crystal & space group & system & theory & remark & result & observed \\
\hline
orthorhombic Ca₂PtZn & Amm2, no. 38 & (010) facet, 4.2 Å film & PBE & - & near-Fermi-level density of states (DOS, window half-width ≈ 0.2 eV) 0.375 states/eV per atom & - \\
BiSb3Se6 & - & neutral Se vacancy (site 4 of 6) in a sheet, 20-atom cell & r2SCAN & - & work function φ 4.8 eV & - \\
rhombohedral ScSbSe₂Te & R3m, no. 160 & ultrathin sheet, 2 layers & r2SCAN & doubtful & electron affinity χ 5.9 eV & - \\
trigonal WSSe & P3m1, no. 156 & ultrathin sheet, 1 layer & PBE+SOC & - & conduction-band effective mass 0.41 m0 & - \\
rhombohedral AlGaN₂ & R3̄m, no. 166 & - & r2SCAN+D3(BJ) & doubtful & harmonic average of the effective mass of holes over crystal directions 0.913 m0 & - \\
CuAu-type InGaP₂ & - & neutral P vacancy defect, 32-atom cell & vdW-DF-C09 & doubtful: the moment doesn't fit the electron count, so bands are partly filled on this k-mesh & net magnetic moment of the simulation cell (spin only) 0.601 μ_B; maximum local spin moment 0.122 μ_B & - \\
Bi₂SSeTe & - & ultrathin sheet & PBE & doubtful & harmonic average of the effective mass of holes over crystal directions 0.450 m0 & - \\
orthorhombic SrCa₂F₆ & Immm, no. 71 & (110) facet, 13.0 Å film & PBE+D3(BJ) & - & calculated band gap Eg 6.5 eV & - \\
monoclinic GeSi₃O₈ & C2/m, no. 12 & neutral O vacancy defect (site 1 of 3), 36-atom cell, from the pure elements & PBEsol & - & ΔEf 5.4 eV & - \\
monoclinic Ti₃CuAl₂ & P2/m, no. 10 & (001) facet, 13.6 Å film & PBEsol & - & net spin moment 0.2 μB per atom & - \\
monoclinic Al₂Ga₆PAs₇ & Cm, no. 8 & - & PBE & - & atomic volume 23 Å³/atom & - \\
wurtzite ZnSe & P63mc & (10-10) surface, 10.5 Å film & r2SCAN & - & ionization energy 5.9 eV & ZnSe (phase not stated): ionisation energy = 6.82 eV (photothreshold) \\
orthorhombic Cr₂PAs & Pmn2₁, no. 31 & (100) facet, 9.3 Å film & PBE & doubtful: it includes the strain energy of another functional's geometry & γ_surf 1.8 J/m^2 & - \\
tetragonal Fe₂Co₂Ni₃Pt & I4mm, no. 107 & - & PBEsol & - & mass per unit volume 11.07 g cm⁻³; mean NN distance 2.485 angstrom; lattice parameter a 3.544 angstrom; cell parameter along the c axis 14.35 angstrom; average distance from Ni to its 12 nearest neighbors 2.525 angstrom; average distance from Pt to its 12 nearest neighbors 2.538 angstrom & - \\
orthorhombic Cd₄ZnTe₅ & Imm2, no. 44 & - & PBE & - & atomic volume 35 Å³/atom & - \\
orthorhombic TiAl₂ & Cmmm, no. 65 & (010) facet, 12.2 Å film & r2SCAN & - & work function φ 4.3 eV & - \\
hexagonal WMoRu₆ & P6̄m2, no. 187 & neutral Mo on the Ru site (site 2 of 2), 24-atom cell & PBEsol & - & mean outward NN displacement Δr around the defect 0.017 angstrom; greatest distance moved by any host atom 0.090 angstrom & - \\
Ta2Nb2CN3 & P3m1 & (11-20) surface, 6.0 Å film & r2SCAN & - & work function φ 4.3 eV & - \\
orthorhombic CdMgBr₂I₂ & Pmm2, no. 25 & S substituting for I (next to 2 Cd), 1 in 8 & PBE+D3(BJ) & - & net magnetic moment of the simulation cell (spin only) 0.985 μ_B; maximum local spin moment 0.437 μ_B & - \\
β-TaNO & P21/c & (001) surface, 7.6 Å film & PBE & - & electron affinity χ 5.0 eV & - \\
CdP2 & Pna21 & neutral P vacancy (site 1 of 2), 24-atom cell & HSE06+D3(BJ) & - & calculated max. energy gap near EF 0.661 eV; calculated E_LUMO − E_HOMO 0.550 eV; net magnetic moment of the simulation cell (spin only) 1 μ_B; maximum local spin moment 0.219 μ_B & undoped CdP2 (phase not stated): band gap = 1.93 eV (approximate) \\
thortveitite-type In2Ge2O7 & C2/m & (110) surface, 10.5 Å film & PBEsol & - & electron affinity χ 5.8 eV & - \\
SnPb5Ge6Si8 & Pm & - & HSE06 & doubtful: it includes the strain energy of another functional's geometry & mixing energy relative to Sn₃Ge₃Si₄ and Pb₃Ge₃Si₄ in the Cm structure 0.406 meV/atom & - \\
orthorhombic SnGe₃Si₂N₈ & Imm2, no. 44 & neutral interstitial Li atom, 28-atom cell, from the pure elements & r2SCAN & - & ΔEf 3.2 eV & - \\
rhombohedral Li₂TaNbO₆ & R3, no. 146 & Re substituting for Ta, 1 in 4 & WC & - & calculated max. energy gap near EF 1.876 eV; calculated E_LUMO − E_HOMO 0.000 eV & - \\
hexagonal Co₃Ge₂ & P6̄m2, no. 187 & Sn substituting for Ge (8-fold site), 1 in 12 & PBE & - & lattice parameter a 3.943 angstrom; cell parameter along the c axis 4.912 angstrom; average nearest-neighbor distance at the 8-coordinate dopant site 2.626 angstrom; relative change in volume per atom 1.564 % & - \\
rocksalt PbS & - & (001) facet, 14.6 Å film & r2SCAN & doubtful: it includes the strain energy of another functional's geometry & γ_surf 0.2 J/m^2 & - \\
4H-SnS₂ & - & ultrathin sheet, 1 layer & PBE & - & electron affinity χ 5.5 eV & SnS2 (P-3m1): electron affinity = 4.16 eV (single crystal, 300 K, slight surface contamination, possible band bending, XPS and IPES) \\
VCrBr₅Cl & - & ultrathin sheet & HSE06 & - & maximum local spin moment 3.071 μ_B & - \\
SiGe5N8 & Pm & neutral Ge vacancy (site 2 of 5), 28-atom cell & PBEsol & - & mean outward NN displacement Δr around the defect 0.014 angstrom; greatest distance moved by any host atom 0.230 angstrom & - \\
tetragonal AlSc₄N₅ & I4/m, no. 87 & (100) facet, 10.4 Å film & r2SCAN & - & ionization energy 3.8 eV & - \\
hexagonal ZnS & - & (112̄0) facet, 7.7 Å film & HSE06@PBE & - & electron affinity χ 3.3 eV & ZnS (cubic, F-43m): electron affinity = 3.9 eV (298 K) \\